Calculated properties

a learned potential, on slabs that it relaxed and DFT didn't predicts that NaMg2AlB4 (P6_3/mmc) (face: (0 0 1)) has a weighted surface energy ⟨γ⟩ from the Wulff construction (slabs optimised with an ML potential, not with DFT) of 0.93 J/m2, a surface area share of the dominant form in the equilibrium morphology (slabs relaxed by ML potential, not DFT) of 46 %, a flatness of the Wulff polyhedron based on surface slabs relaxed only with a machine-learned force field of 2.45, an elongation of the Wulff construction from slabs optimized with a machine learning interatomic potential but not with DFT of 1, a Wulff particle sphericity Ψ (surface slabs relaxed by a machine-learning force field, not DFT) of 0.82 and a relative area of the {001} form in the equilibrium morphology (slabs optimised with a machine-learning force field, not by DFT) of 46 %.
a learned potential, on slabs that it relaxed and DFT didn't predicts that In3Bi (I-42d) (face: (0 0 1)) has a weighted surface energy ⟨γ⟩ from the Wulff construction (slabs optimised with an ML potential, not with DFT) of 0.47 J/m2, a surface area share of the dominant form in the equilibrium morphology (slabs relaxed by ML potential, not DFT) of 46 %, a flatness of the Wulff polyhedron based on surface slabs relaxed only with a machine-learned force field of 1, an elongation of the Wulff construction from slabs optimized with a machine learning interatomic potential but not with DFT of 1.05, a Wulff particle sphericity Ψ (surface slabs relaxed by a machine-learning force field, not DFT) of 0.95 and a relative area of the {001} form in the equilibrium morphology (slabs optimised with a machine-learning force field, not by DFT) of 4 %.
a learned potential, on slabs that it relaxed and DFT didn't gives KSm3Ni2Cu6Si6As2 (P-4m2) a weighted surface energy ⟨γ⟩ from the Wulff construction (slabs optimised with an ML potential, not with DFT) of 0.97 J/m2, a surface area share of the dominant form in the equilibrium morphology (slabs relaxed by ML potential, not DFT) of 54 %, a flatness of the Wulff polyhedron based on surface slabs relaxed only with a machine-learned force field of 2.59, an elongation of the Wulff construction from slabs optimized with a machine learning interatomic potential but not with DFT of 1 and a Wulff particle sphericity Ψ (surface slabs relaxed by a machine-learning force field, not DFT) of 0.80.
a learned potential, on slabs that it relaxed and DFT didn't gives 2H-barium nickel trioxide (P6_3/mmc) a weighted surface energy ⟨γ⟩ from the Wulff construction (slabs optimised with an ML potential, not with DFT) of 1.03 J/m2, a surface area share of the dominant form in the equilibrium morphology (slabs relaxed by ML potential, not DFT) of 65 %, a flatness of the Wulff polyhedron based on surface slabs relaxed only with a machine-learned force field of 1, an elongation of the Wulff construction from slabs optimized with a machine learning interatomic potential but not with DFT of 2.11 and a Wulff particle sphericity Ψ (surface slabs relaxed by a machine-learning force field, not DFT) of 0.87.
a learned potential, on slabs that it relaxed and DFT didn't predicts that LiMgCu4 (F-43m) (face: (1 0 0)) has a weighted surface energy ⟨γ⟩ from the Wulff construction (slabs optimised with an ML potential, not with DFT) of 1.34 J/m2, a surface area share of the dominant form in the equilibrium morphology (slabs relaxed by ML potential, not DFT) of 38 %, a flatness of the Wulff polyhedron based on surface slabs relaxed only with a machine-learned force field of 1, an elongation of the Wulff construction from slabs optimized with a machine learning interatomic potential but not with DFT of 1, a Wulff particle sphericity Ψ (surface slabs relaxed by a machine-learning force field, not DFT) of 0.98 and a relative area of the {100} form in the equilibrium morphology (slabs optimised with a machine-learning force field, not by DFT) of 12 %.
a learned potential, on slabs that it relaxed and DFT didn't predicts that NaRhBi (I4/mmm) (face: (0 0 1)) has a weighted surface energy ⟨γ⟩ from the Wulff construction (slabs optimised with an ML potential, not with DFT) of 0.52 J/m2, a surface area share of the dominant form in the equilibrium morphology (slabs relaxed by ML potential, not DFT) of 55 %, a flatness of the Wulff polyhedron based on surface slabs relaxed only with a machine-learned force field of 2.88, an elongation of the Wulff construction from slabs optimized with a machine learning interatomic potential but not with DFT of 1, a Wulff particle sphericity Ψ (surface slabs relaxed by a machine-learning force field, not DFT) of 0.78 and a relative area of the {001} form in the equilibrium morphology (slabs optimised with a machine-learning force field, not by DFT) of 55 %.
a learned potential, on slabs that it relaxed and DFT didn't predicts that Ti4Ga2C3 (P-3m1) has a weighted surface energy ⟨γ⟩ from the Wulff construction (slabs optimised with an ML potential, not with DFT) of 1.56 J/m2, a surface area share of the dominant form in the equilibrium morphology (slabs relaxed by ML potential, not DFT) of 54 %, a flatness of the Wulff polyhedron based on surface slabs relaxed only with a machine-learned force field of 1.69, an elongation of the Wulff construction from slabs optimized with a machine learning interatomic potential but not with DFT of 1 and a Wulff particle sphericity Ψ (surface slabs relaxed by a machine-learning force field, not DFT) of 0.82.
a learned potential, on slabs that it relaxed and DFT didn't predicts that AgAl3P2Te2 (P-4m2) (face: (0 0 1)) has a weighted surface energy ⟨γ⟩ from the Wulff construction (slabs optimised with an ML potential, not with DFT) of 0.68 J/m2, a surface area share of the dominant form in the equilibrium morphology (slabs relaxed by ML potential, not DFT) of 49 %, a flatness of the Wulff polyhedron based on surface slabs relaxed only with a machine-learned force field of 1.47, an elongation of the Wulff construction from slabs optimized with a machine learning interatomic potential but not with DFT of 1, a Wulff particle sphericity Ψ (surface slabs relaxed by a machine-learning force field, not DFT) of 0.90 and a relative area of the {001} form in the equilibrium morphology (slabs optimised with a machine-learning force field, not by DFT) of 23 %.